DFT results

AuAlS<sub>2</sub> (Ibam, #72) was studied in LDA (remark: doubtful: it includes the strain energy of another functional's geometry), where its energy relative to the R-3m structure equals 66.77 meV/atom.
Within PBEsol, high-temperature hexagonal BaAl<sub>2</sub>O<sub>4</sub> (+1.8% shear deformation between [1-100] and [0001]) is found to have a calculated smallest direct gap of 4.178 eV. When unstrained BaAl2O4 (P63) is measured, the band gap is 5.8 eV (approximate).
Nb<sub>2</sub>AuC (R-3m, #166) was studied in PBEsol+DMFT, where its largest lasting moment of a d shell in the paramagnet equals 0.065 μB, its largest instantaneous moment of a d shell equals 1.695 μB and its mass enhancement of the quasiparticles equals 1.074.
Within WC, Ca<sub>3</sub>CuSn<sub>2</sub> (P4/mmm, #123) is found to have a density of states within about 0.2 eV of the Fermi level of 0.476 states/eV per atom.
BaCaZn (P4/mmm) was studied in r2SCAN, where its energy of formation equals -0.12 eV/atom.
Within PBEsol, Mg<sub>2</sub>YNbO<sub>6</sub> (R3, #146) is found to have a lowest optical phonon at the zone centre (negative if imaginary) of 170.6 cm⁻¹, a mean electronic relative permittivity of 4.387, a long-wavelength refractive index (mean over directions) of 2.095 and a birefringence (extraordinary less ordinary index) of -0.047.
Within PBEsol, ordered Ba<sub>0.5</sub>Sr<sub>0.5</sub>FeC<sub>3</sub> (Fm-3m, #225) (cell parameters taken from BaSrFe<sub>2</sub>O<sub>6</sub>) is found to have a calculated band gap of 0.00 eV.
Within PBEsol, ordered SrBr<sub>1.5</sub>Cl<sub>0.5</sub> (P-4m2, #115) is found to have a bulk modulus of 33 GPa.
Sr<sub>2</sub>CaGaN<sub>3</sub> (P4/mmm, #123) (+1.8% shear deformation between [110] and [001]) was studied in PET-OMat-S (machine-learned potential), where its energy relative to the unstrained cell equals 0.647 meV/atom and its shear stress equals 0.640 GPa.
TaRhPt (Imm2, #44) was studied in PBEsol (remark: without LO-TO splitting), where its top optical phonon equals 193 cm-1.
InAl4P5 (I-4m2) was studied in HSE06, where its calculated smallest direct gap equals 2.259 eV, its hole mass (harmonic mean over directions) equals 0.353 m_e, its shear modulus (Hill average) equals 47.20 GPa, its Young's modulus (Hill average) equals 119.8 GPa, its elastic constant C11 equals 158.7 GPa and its elastic constant C12 equals 36.03 GPa.
Al<sub>4</sub>NPAs<sub>2</sub> (Pm, #6) was studied in r2SCAN, where its energy of formation equals -0.68 eV/atom.
Within PET-OMat-S (machine-learned potential), NiMoO<sub>3</sub> (R-3, #148) (-1% (0001) biaxial strain) (remark: doubtful: it relaxed to a cell whose proportions differ from the given one's by over 8%) is found to have a lowest optical phonon at the zone centre (negative if imaginary) of 137.2 cm⁻¹.
CaCdCu<sub>4</sub>O<sub>6</sub> (Pmm2, #25) (+3% (100) biaxial strain) was studied in HSE06, where its density of states within about 0.4 eV of the Fermi level equals 0.208 states/eV per atom, its energy relative to the unstrained cell equals 7.574 meV/atom and its mean in-plane stress, positive in tension equals 3.246 GPa.
NaGaSe<sub>2</sub> (I-42d, #122) was studied in r2SCAN (remark: without LO-TO splitting), where its top optical phonon equals 255 cm-1.
bcc Ta (+4.5% shear deformation between [110] and [001]) was studied in LDA (remark: doubtful), where its energy relative to the unstrained cell equals 8.607 meV/atom.
Zr<sub>2</sub>Ge (I4/mcm, #140) was studied in PBEsol, where its density of states within about 0.2 eV of the Fermi level equals 0.502 states/eV per atom.
Within PBEsol, Cs<sub>3</sub>KAuI<sub>2</sub>Cl (Pm, #6) is found to have a shear modulus (Hill average) of 5.14 GPa, a Young's modulus (Hill average) of 13.35 GPa, a Poisson's ratio (Hill average) of 0.300, a longitudinal speed of sound in a polycrystal of 2.082 km/s and a transverse speed of sound in a polycrystal of 1.113 km/s.
Within r²SCAN+D3(BJ), SrLaAgSe<sub>3</sub> (C2/m, #12) is found to have a mean electronic relative permittivity of 6.635 and a long-wavelength refractive index (mean over directions) of 2.576.
ordered MgS<sub>0.2</sub>Se<sub>0.2</sub>Te<sub>0.6</sub> (R3m, #160) (uniaxial strain ∥ [0001]: +0.8%) was studied in r2SCAN, where its static permittivity equals 7.3.
Sr<sub>2</sub>HfSnO<sub>6</sub> (C2/m, #12) was studied in r²SCAN+D3(BJ)-ATM, where its energy of formation equals -3.13 eV/atom.
Within PBEsol, Ag<sub>3</sub>InCu<sub>2</sub>Sn<sub>2</sub> (Amm2, #38) (remark: without LO-TO splitting) is found to have a top optical phonon of 170 cm-1.
Within r²SCAN+rVV10, WTiMo2Te8 (Pmm2) (at 2 GPa) is found to have a density of states within about 0.4 eV of the Fermi level of 0.390 states/eV per atom.
TiCr5Se6 (P-31m) was studied in PBEsol (remark: doubtful), where its calculated band gap equals 0.00 eV.
Within r2SCAN, ordered In<sub>0.75</sub>Ga<sub>0.25</sub>As<sub>0.5</sub>Sb<sub>0.5</sub> (C2/m, #12) is found to have an energy of formation of -0.05 eV/atom.
Tl<sub>2</sub>SCl<sub>6</sub> (Immm, #71) was studied in HSE06, where its lowest optical phonon at the zone centre (negative if imaginary) equals 24.12 cm⁻¹.
Within HSE06, Si<sub>2</sub>CSn (Fmm2, #42) is found to have a calculated band gap of 0.49 eV.
Within PET-OMat-S (machine-learned potential), Ir<sub>2</sub>NiGa (P4/mmm, #123) is found to have a volume of 13.4 Å³/atom.
ordered Zn<sub>0.75</sub>Cd<sub>0.25</sub>P<sub>2</sub> (P1, #1) was studied in SevenNet-0 (machine-learned potential), where its transverse speed of sound in a polycrystal equals 2.024 km/s and its elastic Debye temperature equals 245.6 K.
Sr<sub>2</sub>SnPbBr<sub>8</sub> (C2/m, #12) was studied in rVV10, where its bulk modulus equals 18 GPa.
ordered In<sub>0.375</sub>Ga<sub>0.625</sub>Se<sub>0.625</sub>S<sub>0.375</sub> (P3m1, #156) (at 4 GPa) was studied in r²SCAN+D3(BJ) (remark: without LO-TO splitting), where its top optical phonon equals 340 cm-1.
Within PET-OMat-S (machine-learned potential), Al<sub>2</sub>B<sub>4</sub>As<sub>3</sub>P<sub>3</sub> (Cm, #8) is found to have a shear modulus (Hill average) of 68.35 GPa, a Young's modulus (Hill average) of 168.2 GPa, a highest zone-centre vibration of the computed cell of 717.3 cm⁻¹, an energy of mixing from AlB2As3 and AlB2P3 in the P3m1 structure of 7.468 meV/atom, a Poisson's ratio (Hill average) of 0.231 and a Vickers hardness (empirical estimate) of 10.32 GPa.